Calculated properties

thermal ALD of Ru on Ru(10-15) from Ru(EtCp)2, then O3, doses: 10 Pa for 2 s then 100 Pa for 10 s, with 5 s purges / a mean-field microkinetic model on r2SCAN+rVV10//rev-vdW-DF2 (worse than guessing on published processes) (remark: this model missed its lab check; every site acts as a step edge in the model; the precursor already loosens a ligand as it lands; the model has no sink for the precursor's carbon, so any that stays limits growth; no sign that the precursor is stable; saturation is unsure, as dense layers rebuild the surface) / maximum ALD window temperature in a 50–400 °C scan: 400 °C
adsorbate-free InN(10-10), reaction Zn (adatom) + In (top layer) → Zn (top layer) + In (adatom) (an adatom's exchange into the top layer), 1.61 nm² cell / r2SCAN+rVV10 / zero-point correction to the activation barrier: -0.03 eV / ΔZPE of reaction: 0.00 eV
gaseous CClI2, name: chlorodiiodomethyl radical / r2SCAN-D4//ωB97X-D3(BJ) / adiabatic IP: 7.60 eV
Ge-doped tetragonal Hf₀.₅Zr₀.₅O₂ (P42/nmc) with 6.25% of the cation sites substituted, stress-free, one quasi-random Hf15Zr15Ge2O64 cell / hybrid DFT (HSE06) (remark: not checked against measurements; the tetragonal cell is distorted, and is tetragonal only on average) / shortest cell edge in the pseudocubic setting: 5.055 Å / intermediate pseudo-cubic cell parameter: 5.066 Å / longest pseudocubic lattice parameter: 5.211 Å
low-density amorphous InGaZnO₄ (4.75 g/cm³), In atom (bonded to 4 O and 1 H; to 5 O without the defect; 1.99 Å from the defect) at an O vacancy holding one H (charge +1; as H on metal; the missing O was bonded to 2 In and 1 Ga; nearest metals Ga at 1.9 Å, In at 2.1 Å, In at 2.5 Å, Ga at 3.3 Å and In at 3.7 Å) / LAK on r2SCAN geometries (remark: such values missed their lab check, which had only other elements; a learned potential made the glass) / ¹¹⁵In quadrupolar coupling constant C_Q: 288 MHz
silicon vacancy close to the Si(001)/Si₄O₅N₂ interface, 8.9 Å into the Si from interface 2, at a site bonded to 4 Si / HISS (remark: one site in one model; a nearby site is lower; a lower state of another sort isn't counted; a broken-symmetry spin state; the same calculation in HSE06 missed its lab check) / Fermi energy relative to the Si VBM at which charge states +1 and 0 are equally stable: 0.23 eV / Fermi energy relative to the Si VBM at which charge states 0 and -1 are equally stable: 1.09 eV
dissociative electron attachment to gas-phase SiO producing Si⁻ and O / ωB97M-V//ωB97X-D3(BJ) (remark: not checked against measurements) / thermochemical threshold at 0 K: 6.97 eV
hydroxylated monoclinic HfO2(-111), with 2.3 terminal OH and 2.3 bridging OH per nm², C atom (in C2H7N, which has no bond to the surface; bonded to 3 H and N; one of 2 alike) of reacted Hf(NMe2)4 (split into C6H18HfN3 (on Hf and O) and C2H7N (with H from the slab, with no bond to the surface)), coverage 0.76 per nm² / r2SCAN on r2SCAN+rVV10 geometries (remark: other products may be lower) / C Bader charge (ground state): 0.36 e / C Bader charge (core-hole state, incl. hole charge): -0.76 e / adsorbate Bader electron gain in the core-hole state (overstates charge transfer): 0.09 / difference between the highest and lowest initial-state C 1s shifts of like atoms: 0.26 eV
gas-phase ion-pair formation e⁻ + SnMe3(NHtBu) → SnMe2(NHtBu)⁺ + CH3⁻ + e⁻ / ωB97M-V//ωB97X-D3(BJ) (remark: not checked against measurements) / thermochemical threshold at 0 K: 8.78 eV
NO_ads → N_ads + O_ads on the (211) surface of rhodium / rev-vdW-DF2 / TS N···O distance (bond cleavage): 1.64 Å / abs(ν_imag) at the TS, rigid slab: 477 cm^-1 / net Bader charge of the adsorbate at the transition state: -1.04 e / ZPE correction to the forward barrier: -0.05 eV
hydroxylated α-Al2O3(0001), with 15.3 bridging OH per nm², band of the O-H stretch of hydrogen-bonded OH bonded to two Al and Hf (the higher in wavenumber of 2 such; one mode per cell) at the reacting site after the step O-HfCl3* + H2O → O-HfCl2(OH)* + HCl (earlier: HfCl4 binds at O-H and loses Cl as HCl), 1.4 nm² cell / rev-vdW-DF2 (remark: such values missed their lab check in r2SCAN+rVV10; the product may have lower forms) / band position (harmonic approximation): 3263 cm^-1
the aqueous cleavage of the Si-Si bond of Si(GeH3)(SiH3)(OH)-SiH3 (a cluster model of SiGe) by F⁻, 3 further explicit waters, etchant at 1 mol/L, associative path / ωB97M-V/SMD//B3LYP-D4 (remark: this method missed its lab check) / Gibbs free energy of the reactant complex relative to the separated reactants at 25 °C: 18.7 kJ mol⁻¹ / Gibbs free energy of the first transition state (Si-F bond formation) relative to the separated reactants at 25 °C: 46.1 kJ mol⁻¹ / free energy of intermediate 1 (adduct) at 25 °C with respect to the separated reactants: 23.8 kJ mol⁻¹ / free energy of the second transition state (Si–Si bond breaking) with respect to the isolated reactants at 25 °C: 64.5 kJ mol⁻¹ / Gibbs free energy change at 25 °C from the separated reactants to the second intermediate, with the bond broken and a new group bonded to the central atom: 53.8 kJ mol⁻¹ / G(product complex) − G(separated reactants) at 25 °C: -59.4 kJ mol⁻¹
cubic Y₂O₃ in Ia-3, tungsten in an interstitial position / hybrid DFT (HSE06) (remark: a lower state may be missing; a charge may not be stable; this method missed its lab check on levels) / photoluminescence linewidth at 300 K for recombination of a valence-band hole with the defect in charge state +2: 0.61 eV
amorphous In-Ga mixed oxide with a molar In-to-Ga ratio of 1:5, O atom (bonded to 3 Ga; 3.57 Å from the defect) at interstitial H (charge -1; as a hydroxyl; nearest metals Ga at 2.4 Å, Ga at 2.7 Å, In at 2.7 Å, Ga at 2.9 Å and Ga at 3.6 Å) / LAK on r2SCAN geometries (remark: such values missed their lab check; a learned potential made the glass; metals trap two of the electrons, and in HSE06 such forms are almost never as stable as charge +1; includes a lasting rearrangement of the glass) / nuclear quadrupole coupling constant C_Q of ¹⁷O: 4.13 MHz
rupture of the Si–N linkage upon HF₂⁻ attack on SiF₃–NH₂ (a molecular model of silicon nitride) in aqueous media, 3 further explicit waters, etchant at 1 mol/L, associative path / DLPNO-CCSD(T)/CBS//B3LYP-D4 plus ωB97M-V/SMD solvation (remark: this method missed its lab check) / Gibbs free energy of the reactant complex relative to the separated reactants at 25 °C: 30.5 kJ mol⁻¹ / free energy of intermediate 1 (adduct) at 25 °C with respect to the separated reactants: -19.3 kJ mol⁻¹ / ΔG(TS2, 2 H transfers) vs. separated reactants at 25 °C: -3.4 kJ mol⁻¹ / Gibbs free energy change from the separated reactants to the second intermediate, an adduct, at 25 °C: -48.7 kJ mol⁻¹ / ΔG(TS3, Si–O formation) vs. separated reactants at 25 °C: -35.8 kJ mol⁻¹ / ΔG(separated reactants → adduct IM3) at 25 °C: -75.9 kJ mol⁻¹
Ir(111), with a quarter layer of O in fcc hollows (2×2), surface Ir atom (bonded to O and 9 Ir, and to C of the adsorbate; 1.0 Å below the adsorbate-free surface's top heavy atom) beside the adsorbed product of the step Pt(MeCp)Me3 → C9H15Pt* + H* (Pt(MeCp)Me3 dissociates at a C-H bond of the ring's methyl), coverage 0.98 per nm² / r2SCAN ΔSCF on r2SCAN+rVV10 geometries (remark: its lab check passed, but had no case like this; the product may have lower forms) / Ir 4f7/2 core-level binding energy relative to EF (calibrated against one experimental peak): 60.87 eV / Ir 4f7/2 chemical shift referenced to the substrate's own Ir 4f7/2 line: 0.06 eV / Ir 4f7/2 initial-state shift vs. the substrate line: -0.13 eV / Ir 4f7/2 XPS shift due to final-state effects, measured from the substrate's own peak: 0.19 eV